Computed values

Q: What does AM05 give for Si-site Ga (GaSi) in ZnSiO3 (Ibam) (1 in 12) (remark: doubtful: it includes the strain energy of another functional's geometry)?
A: The substitution energy E_sub is 5.2 eV.

Task: estimate the PBEsol+DMFT result for W2CrSe4Te2 (P3m1) (remark: not the ground state).
Answer: largest screened d-shell local moment in the paramagnetic phase 0.294 μ_B and largest instantaneous d-shell moment m_inst 2.180 μ_B

Q: What does N12 give for a two-dimensional (2D) nanosheet of HfPt4S4Se6 (C2/m) (2 layers)?
A: The computed energy gap is 0.7 eV.

Q: What does r²SCAN give for Hf substituting for Zr in Sc3ZrSn2 (P-4m2) (1 in 4)?
A: The DOS near EF (about ±0.4 eV) is 0.735 states/eV per atom.

Task: estimate the BEEF-vdW result for In-site Zr (ZrIn) in D019 Ti3In (P6_3/mmc) (25% Zr).
Answer: DOS near EF (about ±0.4 eV) 1.312 states/eV per atom

Q: What does r²SCAN give for CoNi4 (I4/m)?
A: The elastic constant C13 is 178.6 GPa, the elastic constant C33 is 278.6 GPa, the elastic constant C44 is 150.2 GPa, the maximum local spin moment is 1.999 μ_B, the Voigt-Reuss-Hill Poisson ratio ν_VRH is 0.301 and the longitudinal wave velocity of the polycrystalline aggregate is 6.179 km/s.

Q: What does r²SCAN give for the (11-20) surface of Y2C (P-3m1) (3.5 Å film)?
A: The mean nearest-neighbor separation is 2.257 Å, the film thickness (nucleus to nucleus) is 1.834 Å and the min. internuclear distance is 2.257 Å.

Task: estimate the r2SCAN+SOC result for C-site B (BC) in Y4CTe2 (P-1) (1 in 5).
Answer: DOS near EF (about ±0.4 eV) 0.628 states/eV per atom

Task: estimate the PET-OMat-S (machine-learned potential) result for HfZrWTiTe8 (C2) (remark: doubtful: it includes the strain energy of another functional's geometry).
Answer: formation energy from the elements -0.6 eV atom⁻¹

Q: What does PBEsol give for Y2FeNiGe4 (010) (Amm2) (10.2 Å film) (remark: doubtful: the cells may differ in a second way, such as a distortion that only some of them made, so their differences needn't come from the stated change)?
A: The surface energy is 1.4 J/m^2.

Q: What does PBEsol give for Mg4IrPtSi2 (11-20) (P-6m2) (4.2 Å film)?
A: The workfunction is 4.0 eV.

Q: What does PET-MAD-S 1.6 (machine-learned potential) give for Au5Ag (Cmmm)?
A: The formation energy from the elements is 0.0 eV atom⁻¹.

Task: estimate the SCAN+rVV10 result for SrNiTeO6 (11-20) (P312) (5.0 Å film) (remark: doubtful: it includes the strain energy of another functional's geometry).
Answer: surface energy 1.3 J/m^2

Task: estimate the HSE06 result for SrB2C2 (100) (P4/mbm) (10.8 Å film).
Answer: computed energy gap 0.8 eV

Q: What does EAM (force field) give for Au7Ag6 (R-3m)?
A: The compression modulus is 124 GPa.

Q: What does PBEsol give for Zr4SnPN2 (P-6m2)?
A: The wavenumber of the lowest-lying optical phonon at the Brillouin zone centre (negative if imaginary) is 81.27 cm^-1.